Formula & System & Theory & Remark & Result \\
\hline
the reaction SiI2OCH(CH3)2* → SiIOCH(CH3)2* + I* on Si/Ti-terminated C54-TiSi2(131) (axes a < b < c) & - & rev-vdW-DF2 & - & Si-I bond length in the transition state (breaking bond) 3.14 Å; rigid-slab imaginary frequency at the first-order saddle point, given as a positive number 39 cm⁻¹; Bader charge on the adsorbate in the transition state (net) -0.77 e; ΔZPE‡ (forward) -0.01 eV \\
isolated neutral P–Mn atom pair & lowest state found, impact parameter b = 0, vs. E$_{cm}$ & scalar-relativistic CCSD(T) & not checked against measurements; a point of its curve is missing & apsis of the collision at 30 eV 1.162 Å \\